Computed values

compound; space group; theory; remark; result
NbTa₂Te₄; Pm, No. 6; DFT-LDA; doubtful: it includes the strain energy of another functional's geometry; energy of formation -0.35 eV/atom
Li2UO3; C2/m; HSE; doubtful; calculated band gap 1.98 eV